{"compound": "ZnSnF6 (zinc hexafluorostannate)", "space_group": "P312, No. 149", "method": "PBEsol", "shear modulus (Hill average) [GPa]": 28.05, "Young's modulus (Hill average) [GPa]": 70.71, "elastic constant C11 [GPa]": 70.00, "elastic constant C12 [GPa]": 28.44, "elastic constant C13 [GPa]": 38.43}
{"compound": "Ti6BSb2", "space_group": "P-62m", "method": "MACE-MPA-0 (machine-learned potential)", "shear modulus (Hill average) [GPa]": 62.83, "Young's modulus (Hill average) [GPa]": 164.5, "elastic constant C11 [GPa]": 218.2, "elastic constant C12 [GPa]": 114.7, "elastic constant C13 [GPa]": 109.2, "elastic constant C33 [GPa]": 195.7}
{"compound": "InSbS2", "space_group": "P4/mmm, No. 123", "method": "PBEsol", "shear modulus (Hill average) [GPa]": 18.20, "Young's modulus (Hill average) [GPa]": 50.08, "elastic constant C11 [GPa]": 84.94, "elastic constant C12 [GPa]": 62.13, "elastic constant C13 [GPa]": 44.19, "elastic constant C33 [GPa]": 141.3}
{"compound": "RbSnInBr6", "space_group": "P312", "method": "HSE06", "shear modulus (Hill average) [GPa]": 3.39, "Young's modulus (Hill average) [GPa]": 9.20, "elastic constant C11 [GPa]": 21.13, "elastic constant C12 [GPa]": 15.38, "elastic constant C13 [GPa]": 7.42, "elastic constant C33 [GPa]": 9.58}
{"compound": "Cd2Sn3O8", "space_group": "C2/m", "method": "SevenNet-0 (machine-learned potential)", "shear modulus (Hill average) [GPa]": 29.05, "Young's modulus (Hill average) [GPa]": 79.39, "Poisson's ratio (Hill average)": 0.367, "longitudinal speed of sound in a polycrystal [km/s]": 4.654, "transverse speed of sound in a polycrystal [km/s]": 2.136, "elastic Debye temperature [K]": 295.8}
{"compound": "NaAlHf2O6", "space_group": "R3, No. 146", "method": "HISS+SOC", "shear modulus (Hill average) [GPa]": 98.35, "Young's modulus (Hill average) [GPa]": 248.2, "elastic constant C11 [GPa]": 323.8, "elastic constant C12 [GPa]": 131.1, "elastic constant C13 [GPa]": 95.70, "elastic constant C33 [GPa]": 281.1}
{"compound": "InAsS4", "space_group": "I-4", "method": "PET-MAD-S 1.6+D3(BJ) (machine-learned potential)", "shear modulus (Hill average) [GPa]": 12.27, "Young's modulus (Hill average) [GPa]": 31.35, "elastic constant C11 [GPa]": 36.89, "elastic constant C12 [GPa]": 8.81, "elastic constant C13 [GPa]": 22.71, "elastic constant C33 [GPa]": 35.45}
{"compound": "Cu2TeI2Br4", "space_group": "P-1, No. 2", "method": "rVV10", "shear modulus (Hill average) [GPa]": 7.28, "Young's modulus (Hill average) [GPa]": 19.36, "highest zone-centre vibration of the computed cell [cm⁻¹]": 189.6, "energy of mixing from Cu2TeBr6 and Cu2TeI6 in the R-3 structure [meV/atom]": 3.447, "Poisson's ratio (Hill average)": 0.330}
{"compound": "BaSbH", "space_group": "R3m", "method": "PET-MAD-S 1.6 (machine-learned potential)", "shear modulus (Hill average) [GPa]": 15.49, "Young's modulus (Hill average) [GPa]": 39.10, "elastic constant C11 [GPa]": 47.26, "elastic constant C12 [GPa]": 15.06, "elastic constant C13 [GPa]": 21.16, "elastic constant C33 [GPa]": 37.64}
{"compound": "YSc6AlN8", "space_group": "Cmmm, No. 65", "method": "PET-MAD-S 1.6 (machine-learned potential)", "shear modulus (Hill average) [GPa]": 153.3, "Young's modulus (Hill average) [GPa]": 363.7, "Poisson's ratio (Hill average)": 0.186, "longitudinal speed of sound in a polycrystal [km/s]": 9.343, "transverse speed of sound in a polycrystal [km/s]": 5.801, "elastic Debye temperature [K]": 847.5}
{"compound": "V8Ni3Pd", "space_group": "C2/m, No. 12", "method": "SevenNet-0 (machine-learned potential)", "shear modulus (Hill average) [GPa]": 30.96, "Young's modulus (Hill average) [GPa]": 88.23, "highest zone-centre vibration of the computed cell [cm⁻¹]": 235.0, "Poisson's ratio (Hill average)": 0.425, "longitudinal speed of sound in a polycrystal [km/s]": 5.705, "transverse speed of sound in a polycrystal [km/s]": 2.062}
{"compound": "Cd3AsBr2Cl", "space_group": "Pm, No. 6", "method": "PET-OMAD-S (machine-learned potential)", "shear modulus (Hill average) [GPa]": 5.65, "Young's modulus (Hill average) [GPa]": 15.01, "Poisson's ratio (Hill average)": 0.329, "longitudinal speed of sound in a polycrystal [km/s]": 2.276, "transverse speed of sound in a polycrystal [km/s]": 1.149, "elastic Debye temperature [K]": 118.8}
{"compound": "PbSnSSe", "space_group": "R-3m, No. 166", "method": "PBEsol", "shear modulus (Hill average) [GPa]": 32.18, "Young's modulus (Hill average) [GPa]": 81.29, "elastic constant C11 [GPa]": 97.71, "elastic constant C12 [GPa]": 29.21, "elastic constant C13 [GPa]": 44.48, "elastic constant C33 [GPa]": 82.69}
{"compound": "CaLa2SiO6", "space_group": "R-3", "method": "MACE-MPA-0 (machine-learned potential)", "shear modulus (Hill average) [GPa]": 50.09, "Young's modulus (Hill average) [GPa]": 134.3, "elastic constant C11 [GPa]": 224.1, "elastic constant C12 [GPa]": 89.79, "elastic constant C13 [GPa]": 94.76, "elastic constant C33 [GPa]": 261.3}
{"compound": "BaRhIrAl2", "space_group": "I-4m2, No. 119", "method": "PET-OMat-S (machine-learned potential)", "shear modulus (Hill average) [GPa]": 39.33, "Young's modulus (Hill average) [GPa]": 96.75, "elastic constant C11 [GPa]": 142.4, "elastic constant C12 [GPa]": 53.83, "elastic constant C13 [GPa]": 31.53, "elastic constant C33 [GPa]": 66.40}
{"compound": "RbLiGeF6", "space_group": "P312, No. 149", "method": "PBEsol", "shear modulus (Hill average) [GPa]": 13.41, "Young's modulus (Hill average) [GPa]": 34.69, "elastic constant C11 [GPa]": 49.10, "elastic constant C12 [GPa]": 20.04, "elastic constant C13 [GPa]": 17.16}
{"compound": "Sn4C3Ge", "space_group": "I-42m, No. 121", "method": "PBEsol", "shear modulus (Hill average) [GPa]": 64.02, "Young's modulus (Hill average) [GPa]": 159.2, "elastic constant C11 [GPa]": 164.9, "elastic constant C12 [GPa]": 72.60, "elastic constant C13 [GPa]": 75.35, "elastic constant C33 [GPa]": 154.7}
{"compound": "CsMgAuS2", "space_group": "Cmme, No. 67", "method": "PBEsol", "shear modulus (Hill average) [GPa]": 10.64, "Young's modulus (Hill average) [GPa]": 27.87, "Poisson's ratio (Hill average)": 0.310, "longitudinal speed of sound in a polycrystal [km/s]": 2.700, "transverse speed of sound in a polycrystal [km/s]": 1.417}
{"compound": "ordered Cd0.5Hg0.25Zn0.25Te0.25Se0.5S0.25", "space_group": "Pm, No. 6", "method": "BEEF-vdW", "shear modulus (Hill average) [GPa]": 14.99, "Young's modulus (Hill average) [GPa]": 40.09, "highest zone-centre vibration of the computed cell [cm⁻¹]": 239.9, "Poisson's ratio (Hill average)": 0.337, "longitudinal speed of sound in a polycrystal [km/s]": 3.276, "transverse speed of sound in a polycrystal [km/s]": 1.625}
{"compound": "Ti3Cu2", "space_group": "I4/mmm, No. 139", "method": "EAM (force field)", "shear modulus (Hill average) [GPa]": 34.59, "Young's modulus (Hill average) [GPa]": 93.67, "elastic constant C11 [GPa]": 116.4, "elastic constant C12 [GPa]": 99.27, "elastic constant C13 [GPa]": 101.1, "elastic constant C33 [GPa]": 129.6}
{"compound": "CoPd7", "space_group": "Fm-3m, No. 225", "method": "PET-OMat-S (machine-learned potential)", "shear modulus (Hill average) [GPa]": 52.17, "Young's modulus (Hill average) [GPa]": 140.9, "elastic constant C11 [GPa]": 192.9, "elastic constant C12 [GPa]": 138.6, "elastic constant C44 [GPa]": 80.60, "Poisson's ratio (Hill average)": 0.350}
{"compound": "Zr2Te4SeS", "space_group": "Pm", "method": "rVV10", "shear modulus (Hill average) [GPa]": 22.63, "Young's modulus (Hill average) [GPa]": 56.55, "energy of mixing from ZrTe2S and ZrTe2Se in the P21/m structure [meV/atom]": 2.520, "Poisson's ratio (Hill average)": 0.249}
{"compound": "AlCo3Ge2", "space_group": "P6/mmm, No. 191", "method": "MACE-MPA-0 (machine-learned potential)", "shear modulus (Hill average) [GPa]": 86.91, "Young's modulus (Hill average) [GPa]": 221.3, "elastic constant C11 [GPa]": 271.9, "elastic constant C12 [GPa]": 113.9, "elastic constant C13 [GPa]": 82.35, "elastic constant C33 [GPa]": 368.4}
{"compound": "Ti5Cu3", "space_group": "P4/mmm, No. 123", "method": "MACE-MPA-0 (machine-learned potential)", "shear modulus (Hill average) [GPa]": 45.71, "Young's modulus (Hill average) [GPa]": 123.1, "elastic constant C11 [GPa]": 176.6, "elastic constant C12 [GPa]": 93.64, "elastic constant C13 [GPa]": 125.9, "elastic constant C33 [GPa]": 169.8}
{"compound": "TiAg2", "space_group": "P4/nmm, No. 129", "method": "r2SCAN", "shear modulus (Hill average) [GPa]": 35.37, "Young's modulus (Hill average) [GPa]": 95.73, "elastic constant C11 [GPa]": 189.9, "elastic constant C12 [GPa]": 48.41, "elastic constant C13 [GPa]": 94.68, "elastic constant C33 [GPa]": 125.4}
{"compound": "ordered Cd0.2Mg0.4Zn0.4S0.4Te0.6", "space_group": "Cm, No. 8", "method": "PET-OMAD-S+D3(BJ) (machine-learned potential)", "shear modulus (Hill average) [GPa]": 17.23, "Young's modulus (Hill average) [GPa]": 46.56, "highest zone-centre vibration of the computed cell [cm⁻¹]": 364.8, "energy of mixing from CdZn4S2Te3 and CdMg4S2Te3 in the Cm structure [meV/atom]": 26.10, "Poisson's ratio (Hill average)": 0.351, "longitudinal speed of sound in a polycrystal [km/s]": 3.991}
{"compound": "ordered Ga0.25In0.75As0.5P0.25Sb0.25", "space_group": "Pm, No. 6", "method": "PET-OMat-S (machine-learned potential)", "shear modulus (Hill average) [GPa]": 24.50, "Young's modulus (Hill average) [GPa]": 62.61, "highest zone-centre vibration of the computed cell [cm⁻¹]": 280.2, "Poisson's ratio (Hill average)": 0.278, "Vickers hardness (empirical estimate) [GPa]": 3.699, "longitudinal speed of sound in a polycrystal [km/s]": 3.945}
{"compound": "SnSi2Ge2O9", "space_group": "C2, No. 5", "method": "HISS", "shear modulus (Hill average) [GPa]": 52.87, "Young's modulus (Hill average) [GPa]": 137.5, "highest zone-centre vibration of the computed cell [cm⁻¹]": 1125, "energy of mixing from SnGe4O9 and SnSi4O9 in the C2 structure [meV/atom]": -14.67, "Poisson's ratio (Hill average)": 0.300, "longitudinal speed of sound in a polycrystal [km/s]": 6.324}
{"compound": "CaYB4", "space_group": "P6/mmm, No. 191", "method": "PET-OMat-S (machine-learned potential)", "shear modulus (Hill average) [GPa]": 109.5, "Young's modulus (Hill average) [GPa]": 252.6, "elastic constant C11 [GPa]": 278.4, "elastic constant C12 [GPa]": 59.37, "elastic constant C13 [GPa]": 32.89, "elastic constant C33 [GPa]": 288.3}
{"compound": "La6Al3Zn2Cd", "space_group": "Cmmm, No. 65", "method": "PET-MAD-S 1.6 (machine-learned potential)", "shear modulus (Hill average) [GPa]": 11.33, "Young's modulus (Hill average) [GPa]": 31.40, "highest zone-centre vibration of the computed cell [cm⁻¹]": 195.1, "energy of mixing from La2AlCd and La2AlZn in the P4/mmm structure [meV/atom]": 7.069, "Poisson's ratio (Hill average)": 0.385, "longitudinal speed of sound in a polycrystal [km/s]": 3.235}
{"compound": "InGa3Al2Sb6", "space_group": "Cm", "method": "MACE-MPA-0 (machine-learned potential)", "shear modulus (Hill average) [GPa]": 23.77, "Young's modulus (Hill average) [GPa]": 61.29, "highest zone-centre vibration of the computed cell [cm⁻¹]": 292.8, "energy of mixing from Ga2AlSb3 and In2AlSb3 in the Cm structure [meV/atom]": 4.941, "Poisson's ratio (Hill average)": 0.289, "Vickers hardness (empirical estimate) [GPa]": 3.589}
{"compound": "In2SeI4", "space_group": "I4/mmm", "method": "PET-OMAD-S (machine-learned potential)", "shear modulus (Hill average) [GPa]": 10.00, "Young's modulus (Hill average) [GPa]": 24.86, "elastic constant C11 [GPa]": 34.56, "elastic constant C12 [GPa]": 10.14, "elastic constant C13 [GPa]": 6.86, "elastic constant C33 [GPa]": 29.39}